La7YCu16O32 in C2 by hybrid DFT (HSE06) => V/N 11.9 A^3/atom
Ga4Al2O9 in C2/m by hybrid DFT (HSE06) => calculated smallest direct band-gap energy Eg,dir 4.83 eV
TeSO4 in Cc by r²SCAN+rVV10 => calculated smallest direct band-gap energy Eg,dir 3.69 eV
HfZr2Ni4Sb4 in I-42m by DFT (r2SCAN) => K0 119 GPa
SrCo6O11 in P63/mmc by hybrid DFT (HSE06) => calculated energy band gap 1.88 eV
RbZn4As3 in P4/mmm, (1 0 3) slab by DFT (r2SCAN) => specific surface energy 0.35 J m⁻²
Zr3Ag4 in I4/mmm by DFT (r2SCAN) (remark: the magnetic order is undecided) => site magnetic moment (max.) 0.31 Bohr magnetons, μ_0M_s 0.04 T, magnitude of the spin polarization at the Fermi level 14 %, lowest energy among non-FM spin configurations, referenced to FM -2 meV per magnetic atom
Na3Cu2H6 in I4/mmm by DFT (r2SCAN) => formation enthalpy -0.14 eV/atom
pyrochlore yttrium zirconate by DFT (r2SCAN) => formation enthalpy -3.79 eV/atom; vs lab value: Y2Zr2O7 (Fm-3m): formation enthalpy = -985.18 kcal/mol, or -3.8838 eV/atom (298 K)
Mn5Fe in Cmmm by DFT (r2SCAN) => K0 92 GPa
Pb2InI5 in I4/mcm by rev-vdW-DF2 => formation enthalpy -0.59 eV/atom
beryllium perrhenate in P-3m1 by DFT (r2SCAN) => V/N 14.1 A^3/atom
LaNi in Cmcm, (0 1 0) slab, NM calculation by r²SCAN+rVV10 => WF 2.45 eV
Y2Ir2O7 in Fd-3m by DFT (r2SCAN) => density ρ 8.52 g/cm^3, signed distance to the hull of all other phases (positive above) -26 meV per atom, E_coh 6.14 eV/atom, density of states at the Fermi level 0.24 per eV per atom
La4Te2I3 in P-3m1 by optB86b-vdW => V/N 36.2 A^3/atom
ordered CdSe0.8S0.2 in P3m1 by r²SCAN+rVV10 => density ρ 5.45 g/cm^3, signed distance to the hull of all other phases (positive above) 5 meV per atom, E_coh 2.79 eV/atom